Simulation summary

Formula & Symmetry & Case & Functional & Surface energy γ [J/m²] \\
\hline
NaCu$_{2}$S$_{2}$(0001) slab & P$\bar{3}$m1, no. 164 & - & r2SCAN & 0.33 \\
CuGeAsTe(100) slab & Pca2$_{1}$, no. 29 & - & r²SCAN+rVV10 & 0.54 \\
V2Rh5Ge & P4/mmm & (112) surface & r2SCAN & 1.98 \\
TiBe8Sn7As12P4 & P1 & (012) surface & r2SCAN & 0.87 \\
Nb$_{3}$Ga$_{2}$(111) slab & P4/mbm, no. 127 & - & r2SCAN & 2.41 \\
AgMoO$_{2}$(AsO$_{4}$) & P2$_{1}$2$_{1}$2$_{1}$, no. 19 & (021) surface & r2SCAN & 0.43 \\
Zr$_{4}$PtAl(101) slab & I422, no. 97 & - & r2SCAN & 1.76 \\
V$_{2}$WRe(111) slab & Fm$\bar{3}$m, no. 225 & - & r2SCAN & 3.77 \\
Pd$_{2}$AgAl(103) slab & P4/mmm, no. 123 & - & r2SCAN & 1.45 \\
Ni$_{14}$ZnSi(111) slab & I4/mmm, no. 139 & - & r2SCAN & 1.98 \\
MnCo$_{5}$Al$_{2}$(113) slab & P4/mmm, no. 123 & - & r2SCAN & 2.52 \\
BaZn$_{2}$O$_{3}$(112) slab & Immm, no. 71 & - & r²SCAN+rVV10 & 1.14 \\